DFT results

[DFT-r2SCAN] TiNi2Be3 (space group P6/mmm), no spin: volumetric mass density = 5.17 g/cm3, cohesive energy = 4.64 eV/atom, electronic density of states at the Fermi level N(EF) = 0.712 per eV per atom
[DFT-r2SCAN] BaMnSi (space group P4/nmm, tetragonal): calculated electronic band gap = 0.00 eV
[r2SCAN+rVV10] TlTiNbO5 (space group P21/m, monoclinic): B0 = 63 GPa
[r2SCAN+U] FeCrO4 (space group Pc, monoclinic): volumetric mass density = 4.87 g/cm3
[DFT-r2SCAN] Ta4CoRu2Os (space group I4/mmm): B0 = 261 GPa
[rev-vdW-DF2] Na2PtTe (space group Cmcm, orthorhombic): mean atomic volume = 23.8 Å³ per atom
[r2SCAN+rVV10] PbSn2Br2F4 (space group C2/m): net spin moment = 0.00 μB per atom
[DFT-r2SCAN] B3O4F (space group Ama2, orthorhombic): ΔEf = -2.56 eV/atom